- Nb4SbAsBi2 (Pc): DFT (PBEsol) mean distance from the Bi site to its 6 nearest neighbours 2.830 Å
- BiGaO3 (C2/m): DFT (PBEsol) mean distance from the Bi site to its 6 nearest neighbours 2.371 Å
- Sn2Bi2Se5 (Cm): r2SCAN meta-GGA mean distance from the Bi site to its 6 nearest neighbours 2.974 Å
- Bi4Se3Te3 (P2/m): PBE+D3(BJ) mean distance from the Bi site to its 6 nearest neighbours 3.062 Å
- TaBiS5 (Pm): DFT (PBE) mean distance from the Bi site to its 6 nearest neighbours 3.192 Å
- BiSc3N4 (C2/m): DFT (PBEsol) mean distance from the Bi site to its 6 nearest neighbours 2.465 Å
- InBiOF5 (C2/m): DFT (PBEsol) mean distance from the Bi site to its 6 nearest neighbours 2.169 Å
- Ta3BiN4O4 (Cm): r2SCAN meta-GGA mean distance from the Bi site to its 6 nearest neighbours 2.202 Å